Calculated properties

HSE06 gives monoclinic ordered Sr3As1.5P0.5 (Cm) (remark: doubtful: it includes the strain energy of another functional's geometry) an alloy formation enthalpy from the P-3m1 parent compounds Sr3P2 and Sr3As2 of 1.916 meV atom⁻¹.